According to r2SCAN with semicore states, an In atom (bonded to 5 O at 2.04 to 2.20 Å) in a-InGaZnO₄ at a low density of 4.75 g/cm³ (defect-free, melt-quenched sample 6) (remark: such values missed their lab check, which had only other elements; a learned potential made the glass) has a ¹¹⁵In NQCC (C_Q) of -173 MHz.